## SiO2 glass, reaction Si-O + H2 → Si-H + H-O of one molecule with one Si-O bond, 3-bond average, typical sites
rev-vdW-DF2 on r²SCAN+rVV10 geometries results
remark: barely checked against measurements; a learned potential made the glass; probably about 0.2 eV too low, to judge by coupled cluster on molecules
transition-state energy (relative to the free gas and the empty glass): 2.57 eV
activation barrier (from the molecule's lowest state beside the bond): 2.66 eV

## bare W(110) slab, MoF6 adsorbed on a full inhibitor layer of aniline (bound by aniline → C6H6N* + ½ H2; 2.0 per nm²), 1.48 nm² of surface per supercell
rev-vdW-DF2//r²SCAN+rVV10 results
remark: not checked against measurements
molecular adsorption energy (negative if bound): -3.64 eV

## Hacac(enol)/clean RuAl(110) adsorption system, molecular adsorption, coverage 1.00 nm⁻²
rev-vdW-DF2 results
shortest bond from adsorbate C to surface Ru: 2.17 Å

## bare Cu(100), ordered monolayer of the alkyne C6H10 (R-C≡CH → RCC* + ½ H2, R = butyl), 4.51 molecules per nm², 2 per cell
rev-vdW-DF2 results
number of gauche bonds in the tails: 0 per cell
mean number of bonds to the surface: 6 per molecule
mean bond length from the molecule's C to the surface's Cu: 2.11 Å

## rubidium–cesium neutral-atom pair in isolation, ΔE = E_pair − ΣE_atom, lowest electronic state identified
scalar-relativistic CCSD(T) results
remark: not checked against measurements
interaction energy (0.4 Å apart): 5491.1 eV
interaction energy (0.45 Å apart): 3915.3 eV
interaction energy (0.5 Å apart): 2902.5 eV
interaction energy (0.6 Å apart): 1699.6 eV
interaction energy (0.7 Å apart): 1018.2 eV
interaction energy (0.8 Å apart): 624.0 eV

## cubic Mo in Im-3m, no. 229, unsupported (110) film with a thickness of 1.78 nm, made, 8 atomic planes, ordered array of 7.1 N adatoms per nm² on the upper surface
PBEsol on rescaled r²SCAN geometries results
remark: not checked against measurements
adsorption energy per N atom (against ½ N2, negative if bound, without zero-point energy): -1.72 eV

## 3C-SiC in F-43m, interstitial N, 3C polytype, charge 0, spin 1/2, about C2v symmetry, nucleus: C with 4 Si at 1.90 to 1.92 Å, 3.08 Å from the atom with the most spin, mean of 2 alike
PBEsol on HSE06 geometries results
isotropic ¹³C hyperfine coupling a: 5.99 MHz
axial ¹³C hyperfine coupling b (A∥ = a + 2b): 1.05 MHz
net spin on the atom (in its Voronoi cell): 0.010 electrons

## slab model of the tetragonal ZrO2 (110) surface (P42/nmc, free-standing, 4 cation layers), lattice allowed to relax in the film plane, symmetry kept fixed, areas evaluated as cut, nothing adsorbed, axes of the 3.6 × 3.6 × 5.2 Å cell
HSE06 on r²SCAN+rVV10 geometries results
remark: this method missed its lab check; keeps its phase only while its symmetry is held; the k-mesh can miss a band edge
ionisation energy (from the bulk band edge, mean of both faces): 9.02 eV

## aqueous conversion of [Co(NH2OH)(H2O)5]²⁺ (octahedral, quartet, ligand bound by 1 O on N, protonated at amine N) to [Co(NH2OH)(H2O)5]²⁺ (octahedral, quartet, ligand bound by 1 amine N, protonated at O on N), ligand, in any protonation state: hydroxylamine
ωB97M-V/SMD//B3LYP-D4 with no outer waters results
remark: not checked against measurements
standard Gibbs energy change at 25 °C: -6.5 kJ/mol

## gas-phase dissociative electron attachment e⁻ + GaMe3(NCMe) → GaMe2(NCMe)⁻ (as loosely held pieces) + CH3, NCMe: acetonitrile
ωB97M-V//ωB97X-D3(BJ) results
remark: not checked against measurements
thermochemical threshold energy at 0 K: 2.24 eV

## gaseous GeH2(NHMe2), name: (dimethylamine)dihydridogermanium
binary-encounter-Bethe (BEB) theory on Hartree-Fock orbitals with an ωB97M-V threshold results
remark: not checked against measurements
total electron-impact ionization cross section at 8 eV: 0.118 Å²
total electron-impact ionization cross section at 10 eV: 0.957 Å²
total electron-impact ionization cross section at 12 eV: 1.89 Å²
total electron-impact ionization cross section at 15 eV: 3.38 Å²
total electron-impact ionization cross section at 20 eV: 6.03 Å²
total electron-impact ionization cross section at 30 eV: 9.83 Å²

## adsorbed CO on the Si0.5Ge0.5(100)-2×1 surface with singly H-terminated dimers (one H per dimer atom), molecular adsorption, coverage 0.82 nm⁻²
HSE06-D3//r²SCAN+rVV10 results
remark: not checked against measurements; one random arrangement of the alloy; at best metastable, as a reacted form is lower in r2SCAN+rVV10
adsorption energy (negative if bound): -0.21 eV

## GaN, Li replacing Ga (Li_Ga), q = -2, n_def = 1 × 10²⁰ cm⁻³, no scattering by free carriers
HSE06 (partly with r²SCAN force constants) + T-matrix and Boltzmann transport results
remark: the same calculation in r2SCAN missed its lab check on dopants that give free carriers; the defect's scattering is probably a little low
mean phonon-defect scattering rate from the force-constant change alone (1 THz): 0.054 ns⁻¹
mean phonon-defect scattering rate from the force-constant change alone (1.5 THz): 0.28 ns⁻¹
mean phonon-defect scattering rate from the force-constant change alone (2 THz): 0.96 ns⁻¹
mean phonon-defect scattering rate from the force-constant change alone (3 THz): 9.0 ns⁻¹
mean phonon-defect scattering rate from the force-constant change alone (4 THz): 99 ns⁻¹
mean phonon-defect scattering rate from the force-constant change alone (6 THz): 68 ns⁻¹

## cubic Rh in Fm-3m, no. 225, unsupported (110) film with a thickness of 2.29 nm, made, [001] transport, 17 ML slab, 300 K
r2SCAN meta-GGA results
remark: not checked against measurements; magnetic here, unlike the bulk, perhaps spuriously; functionals differ widely on its moments
ballistic conductance per width (Fermi level shifted by -0.2 eV): 43.1 G₀/nm
ballistic conductance per width (Fermi level shifted by -0.1 eV): 44.1 G₀/nm
ballistic conductance per width (Fermi level shifted by +0.1 eV): 47.7 G₀/nm
ballistic conductance per width (Fermi level shifted by +0.2 eV): 46.9 G₀/nm

## Y- and F-doped o-ZrO2 (Pca2₁), Y on 6.25% of cation sites and F on 3.12% of anion sites, fully relaxed, single Zr30Y2O62F2 SQS
r2SCAN meta-GGA results
mean static permittivity (at fixed strain): 25.2
static permittivity along the long axis a (at fixed strain): 21.3
static permittivity along b (at fixed strain): 27.0
static permittivity along the polar axis c (at fixed strain): 27.2

## a-Si3N4 slab terminated by NH2 (4.3 nm⁻²) and NH (4.3 nm⁻²), reaction [CH3O3S]* + HfCl4 → Cl* + [CH3O3S]HfCl3 at a full inhibitor layer of methanesulfonic acid (bound by MeSO3H + NH2* → CH3SO3* + NH3; 3.4 per nm²), 10 Pa gas pressure, 1.16 nm² cell
transition-state theory on ωB97M-V//r²SCAN+rVV10 results
remark: not checked against measurements; from a constrained structure, not a true saddle; its edge-sharing tetrahedra may be unusually reactive; one patch of a glass that a learned potential made; the slab has a lower form; with estimated vibrations
Arrhenius activation energy of the reaction from the adsorbed state (250 °C): 1.96 eV
log10 of the rate constant of the reaction from the adsorbed state in s⁻¹ (250 °C): -5.7
log10 of the reverse rate constant in s⁻¹ (250 °C): 3.2
log10 of the reaction probability per collision (250 °C): -7.7

## the aqueous cleavage of the Hf-O bond of Hf(OH)3-OAl(OH)2(H2O) (a cluster model of doped or mixed HfO2) by water, 3 further explicit waters, in pure water, hydrolysis
ωB97M-V/SMD//B3LYP-D4 results
remark: this method missed its lab check; includes the metal's uptake of water; the metal may hold too few waters; forms with a further bridge, which can be much lower, were left out
electronic energy of the reactant complex relative to the separated reactants: -141.8 kJ/mol
electronic energy of the transition state relative to the separated reactants (Hf-O breaks): -83.8 kJ/mol
electronic energy of the product complex relative to the separated reactants: -128.1 kJ/mol

## gaseous NbBr, name: niobium monobromide
r²SCAN-D4//ωB97X-D3(BJ) results
remark: not checked against measurements
vertical ionization energy: 7.29 eV
adiabatic ionization energy: 7.22 eV
vertical electron affinity: 1.15 eV

## elementary step acac* + HCOOH* -> Hacac* + HCOO* on the Ir(211) surface, Hacac: acetylacetone (enol), acac: acetylacetonate
optB88-vdW//rev-vdW-DF2 results
remark: the same calculation in rev-vdW-DF2 missed its lab check; the saddle is mainly another motion than the bond's breaking
activation barrier from the separately adsorbed reactants: 0.31 eV

## antimony-doped SiGe (F-43m) with a dopant concentration of 3.7×10²⁰ atoms/cm³ (1.56% of the germanium replaced), long-range-ordered alloy, regularly spaced neutral dopants, constrained to the pristine r2SCAN cell, no SO coupling
r2SCAN meta-GGA results
remark: the same calculation in HSE06 missed its lab check
computed change in the band gap on doping (between the host-like band edges): -0.011 eV

## orthorhombic TiSi2 in Fddd, no. 70, Rh replacing Ti (Rh_Ti)
RPBE on r²SCAN geometries results
remark: not checked against measurements
solution energy (against bulk Rh and bulk Ti): 0.55 eV

## Os(C5H5)2 in the solid state, molecular crystal, space group Pnma, 4 formula units per primitive cell, hypothetical packing copied from the Ru analogue
r²SCAN+rVV10//rev-vdW-DF2 results
remark: the same calculation in rev-vdW-DF2 missed its lab check on differences between like compounds
static sublimation energy (no vibrations): 100.7 kJ/mol
sublimation enthalpy at 298 K: 94.4 kJ/mol

## the reaction Al(CH2CHCH2)* → Al* + CH2CHCH2* on Al/Rh-terminated RhAl(110)
harmonic transition-state theory on rev-vdW-DF2 results
remark: this method missed its lab check on barriers
log10 of the forward rate constant in s⁻¹ (200 °C): 5.1
log10 of the forward rate constant in s⁻¹ (300 °C): 6.2
log10 of the forward rate constant in s⁻¹ (400 °C): 6.9
log10 of the backward rate constant in s⁻¹ (300 °C, per site at unit coverages): 6.9

## the 180° domain wall on (010) in polar orthorhombic (Pca21) HfO2, with the tetragonal pattern reversed and the polar layers in register, which is locally Pbca, at +2% biaxial strain across the polar axis
HSE06 on r²SCAN+rVV10 geometries results
remark: not checked against measurements
wall energy: 37.2 mJ/m²
barrier for the whole wall to move one step (with oxygen crossing the cation plane): 297.0 mJ/m²